Calculated properties

We ran r2SCAN+rVV10 on B2H6 adsorbed on Si(100)-(2×1), with one H on each dimer atom (1.18 nm² cell) and found that its d_min(B_molecule–H_surface) is 2.89 Å.